Simulation summary

Ta(NMe2)5 adsorbed on bare Rh(111), coverage 1.01 per nm², reacted: split into TaC8H24N4 (on Rh) and C2H6N (on Rh), 1 Ta-N bond opened by r2SCAN+rVV10 (remark: this method missed its lab check; other products may be lower) → reactive adsorption energy relative to the gas-phase molecule (negative = exothermic) -3.09 eV
HBr/β-Si3N4(0001) (clean surface), coverage 0.67 per nm², reacted: split into Br (on Si) and H (on N), 1 Br-H bond opened by rev-vdW-DF2//r2SCAN+rVV10 (remark: not checked against measurements; the surface is metastable, as it has a lower form; other products may be lower) → reactive adsorption energy relative to the gas-phase molecule (negative = exothermic) -3.29 eV
AlMe2Cl adsorbed on α-cristobalite SiO2(101) with 4.9 OCH3 per nm², coverage 0.61 per nm², reacted: split into AlCH3Cl (on O) and C2H6 (with CH3 from the surface, unbound), 1 Al-C bond opened by ωB97M-V//r2SCAN+rVV10 (remark: not checked against measurements; counts from the monomer, though the vapour can be largely dimers; other products may be lower) → reactive adsorption energy relative to the gas-phase molecule (negative = exothermic) -3.35 eV
SiCl4 adsorbed on fluorinated monoclinic HfO2(001), with 7.6 bridging F per nm², coverage 0.95 per nm², reacted: split into SiCl3 (on Hf and O) and Cl (on Hf), 1 Si-Cl bond opened by RPBE-D3//r2SCAN+rVV10 (remark: not checked against measurements; one of several forms of this termination; the surface is metastable, as it has a lower form; other products may be lower) → reactive adsorption energy relative to the gas-phase molecule (negative = exothermic) -1.02 eV
NEt3 adsorbed on TiN(111), with a full layer of O in the places of the next N, and H on one O in three, coverage 1.08 per nm², reacted: C6H16N (with H from the surface, unbound) by rev-vdW-DF2 (remark: not checked against measurements; an idealized termination; other products may be lower) → reactive adsorption energy relative to the gas-phase molecule (negative = exothermic) -1.23 eV
AlCl3 adsorbed on the clean AlN(10-10) surface, coverage 1.08 per nm², reacted: split into AlCl2 (on Al and N) and Cl (on Al), 1 Al-Cl bond opened by ωB97M-V//r2SCAN+rVV10 (remark: not checked against measurements; counts from the monomer, though the vapour can be largely dimers; other products may be lower) → reactive adsorption energy relative to the gas-phase molecule (negative = exothermic) -4.49 eV
hexafluoroacetylacetone (enol) adsorbed on hydroxylated α-Al2O3(0001), with 15.3 bridging OH per nm², coverage 0.73 per nm², reacted: split into C5HO2F6 (unbound) and H (on O), 1 O-H bond opened by r2SCAN+rVV10 (remark: not checked against measurements; other products may be lower) → reactive adsorption energy relative to the gas-phase molecule (negative = exothermic) -1.24 eV
HfCl4 adsorbed on GaAs(110) carrying a single OH on every top-layer Ga and a single H on every top-layer As, coverage 0.74 per nm², reacted: split into HfCl3 (on O) and Cl (on Ga), 1 Hf-Cl bond opened by RPBE-D3//r2SCAN+rVV10 (remark: not checked against measurements; the surface is metastable, as it has a lower form; other products may be lower) → reactive adsorption energy relative to the gas-phase molecule (negative = exothermic) -1.77 eV
WOCl4 adsorbed on bare W(110), coverage 0.88 per nm², reacted: split into WOCl (on W) and 3 × Cl (on W), 3 W-Cl bonds opened by rev-vdW-DF2 (remark: the same calculation in r2SCAN+rVV10 missed its lab check; other products may be lower) → reactive adsorption energy relative to the gas-phase molecule (negative = exothermic) -7.22 eV
SiH4 adsorbed on GaN(0001) with 3/4 ML F (three F per four top Ga atoms), coverage 0.95 per nm², reacted: split into SiH3 (on F) and H (on Ga), 1 Si-H bond opened by rev-vdW-DF2//r2SCAN+rVV10 (remark: not checked against measurements; the slab has an unscreened polarization field; other products may be lower) → reactive adsorption energy relative to the gas-phase molecule (negative = exothermic) -1.20 eV
PCl3 on the bare p(2×2)-reconstructed Si(100) surface with buckled dimers, coverage 0.85 per nm², reacted: split into P (on Si) and 3 × Cl (on Si), 3 P-Cl bonds opened by RPBE-D3//r2SCAN+rVV10 (remark: the same calculation in r2SCAN+rVV10 missed its lab check; other products may be lower) → reactive adsorption energy relative to the gas-phase molecule (negative = exothermic) -4.80 eV
EtSH adsorbed on bare amorphous InGaZnO4, coverage 0.86 per nm², reacted: split into C2H5S (on Zn) and H (on O), 1 S-H bond opened by RPBE-D3//r2SCAN+rVV10 (remark: not checked against measurements; one small patch, and a learned potential made the glass; other products may be lower) → reactive adsorption energy relative to the gas-phase molecule (negative = exothermic) -2.00 eV